DFT results

[DFT-r2SCAN] ZrTaSi2As2 (space group P4mm): calculated Eg (with SOC) = 0.00 eV
[DFT-HSE06] Sc2BiAs (space group R-3m): calculated Eg (with SOC) = 0.00 eV
[DFT-r2SCAN] Ba2Zn5Sn3 (space group Ibam): calculated Eg (with SOC) = 0.00 eV
[DFT-r2SCAN] HfZrSnC (space group P-6m2): calculated Eg (with SOC) = 0.00 eV
[DFT-r2SCAN] Ra4Au3 (space group C2/m): calculated Eg (with SOC) = 0.00 eV
[DFT-r2SCAN] Y4Pt5Cu (space group C2/m): calculated Eg (with SOC) = 0.00 eV
[DFT-r2SCAN] Y2Pt9Ge (space group P4/mmm): calculated Eg (with SOC) = 0.00 eV
[DFT-r2SCAN] Pa2PuS3 (space group C2/m): calculated Eg (with SOC) = 0.00 eV
[DFT-HSE06] Y6C2TeSe3 (space group C2/m): calculated Eg (with SOC) = 0.00 eV
[DFT-r2SCAN] Ta2Rh3Ir3 (space group Pmmm): calculated Eg (with SOC) = 0.00 eV
[DFT-r2SCAN] NiPt2Sn8 (space group P-1): calculated Eg (with SOC) = 0.00 eV
[DFT-r2SCAN] V4MoSn (space group P4/mmm): calculated Eg (with SOC) = 0.00 eV
[DFT-r2SCAN] Ag2Au9Al4 (space group P-3m1): calculated Eg (with SOC) = 0.00 eV
[DFT-r2SCAN] Sr3Au2Sn3 (space group Cmcm): calculated Eg (with SOC) = 0.00 eV
[DFT-r2SCAN] Mg5Au6In (space group Immm): calculated Eg (with SOC) = 0.00 eV
[DFT-HSE06] Li8TaNb7O24 (space group R3): calculated Eg (with SOC) = 4.99 eV
[DFT-HSE06] LaAuAsF (space group P4/nmm): calculated Eg (with SOC) = 0.00 eV
[DFT-r2SCAN] Ta2FeRu (space group Fm-3m): calculated Eg (with SOC) = 0.00 eV
[DFT-r2SCAN] KAu4Sn6 (space group Fddd): calculated Eg (with SOC) = 0.00 eV
[DFT-r2SCAN] NiV2Te4 (space group C2/m): calculated Eg (with SOC) = 0.00 eV
[DFT-r2SCAN] Ta5RuRh4 (space group P4/mmm): calculated Eg (with SOC) = 0.00 eV
[DFT-r2SCAN] NbV4Ir5 (space group P4/mmm): calculated Eg (with SOC) = 0.00 eV
[DFT-r2SCAN] La3Rh2Sn4 (space group C2/m): calculated Eg (with SOC) = 0.00 eV
[DFT-r2SCAN] Ca2Ir2Al (space group Immm): calculated Eg (with SOC) = 0.00 eV